First-principles data

Within DFT-PBEsol, Pt2AuCu [R-3m] is found to have a density of states within about 0.2 eV of the Fermi level of 0.529 states/eV per atom, a mean Fermi velocity of 6.645 10⁵ m/s, a shear modulus (Hill average) of 64.97 GPa, a Young's modulus (Hill average) of 178.0 GPa, an elastic constant C11 of 371.9 GPa and an elastic constant C12 of 180.4 GPa. Within HISS, the (100) surface of Pd7SnGe2 [I4/mmm] (8.0 Å film) is found to have a density of states within about 0.2 eV of the Fermi level of 0.350 states/eV per atom. monoclinic tin carbide [C2/m, No. 12] was studied in DFT-r2SCAN, where its mean distance from C to its 4 nearest neighbours equals 1.992 Å. Within DFT-PBEsol, Si substituting for As (next to 2 Bi and 4 Sb) in BiSbAs2 [Pm] (1 in 16) is found to have a density of states within about 0.4 eV of the Fermi level of 0.222 states/eV per atom.